Q: What does HSE06@PBE give for InGa₅P₃As₃ (P3m1, No. 156) (at 4.5 GPa)?
A: The calculated min. direct gap is 1.630 eV.

Task: estimate the PET-MAD-S 1.6 (machine-learned potential) result for HfZr₃O₈ (Pmmm, No. 47) (at 3 GPa).
Answer: mean atomic volume 10.8 A^3/atom

Q: What does PET-OMAD-S (machine-learned potential) give for SrAl₂HfO₆ (P4/mmm, No. 123) (at 6 GPa)?
A: The mean atomic volume is 9.7 A^3/atom.

Task: estimate the GGA-PBEsol result for Sc₂GaAlS₆ (R3, No. 146) (under uniaxial strain of +2% in the [0001] direction, other dimensions fixed).
Answer: energy relative to the unstrained structure 2.906 meV atom⁻¹ and uniaxial stress (tension positive) 2.379 GPa

Task: estimate the EAM (force field) result for Fe₂Co₅Pt₃ (P3m1, No. 156).
Answer: elastic constant C44 59.76 GPa, ν (Hill average) 0.367, longitudinal wave velocity of the polycrystalline aggregate 4.482 km/s, shear sound speed (polycrystalline) 2.051 km/s and Debye temperature (elastic) 296.2 K

Q: What does GGA-PBEsol give for KLaTi₂O₆ (P4/mmm, No. 123) (under biaxial strain of -2.4% in the (001) plane)?
A: The minimum optical phonon frequency ω_min at the Γ point (imaginary modes negative) is 89.46 cm-1, the mean high-frequency relative permittivity is 6.418, the direction-averaged n(0) is 2.533 and the Δn (n_e − n_o) is -0.054.

Q: What does PBE+U give for NaAgMnF₆ (P4₂nm, No. 102)?
A: The a is 5.096 angstrom and the unit cell dimension c is 10.16 angstrom.

Task: estimate the GGA-PBEsol result for MgPbSSe (P3m1) (on the lattice of MgCdSSe) (remark: without LO-TO splitting).
Answer: top zone-centre optical mode 402 cm-1

Task: estimate the rev-vdW-DF2 result for Ti2NBr (Pmm2) (+0.75% biaxial strain in the (001) plane).
Answer: electronic density of states near the Fermi level (within about 0.2 eV) 0.567 states/eV per atom and mean Fermi speed 2.185 10⁵ m/s

Q: What does GGA-PBE give for YLuF₆ (P2/m, No. 10)?
A: The Debye temperature (elastic) is 367.4 K.

Task: estimate the PBE+U result for Sr₂VFeO₅ (Fmm2, No. 42).
Answer: ΔE_f -2.63 eV/atom

Q: What does GGA-PBE give for KGePBr₂ (P6̄m2, No. 187) (at 1.5 GPa)?
A: The calculated bandgap is 0.00 eV.

Q: What does LDA+U give for a sheet of NiClI (-1% biaxial strain in its plane)?
A: The max. atomic spin moment m_s is 1.477 μB.

Q: What does GGA-PBEsol give for HfZrMo₂N₄ (Pmm2, No. 25) (ordered Pmm2 structure with 62% unlike-atom pairs)?
A: The a is 2.986 angstrom, the lattice constant b is 5.491 angstrom, the unit cell dimension c is 5.184 angstrom, the crystal density is 10.12 g cm⁻³ and the nearest-neighbor distance averaged over all atoms is 2.193 angstrom.

Task: estimate the SevenNet-l3i5 (machine-learned potential) result for Y2NBr3 (Ibam) (at 1.5 GPa).
Answer: mean atomic volume 24.3 A^3/atom

Q: What does GLLB-SC give for monoclinic Li2ZrO3 (C2/c) (+3% biaxial strain in the (001) plane) (remark: doubtful)?
A: The harmonic average of the effective mass of holes over crystal directions is 1.743 m_0.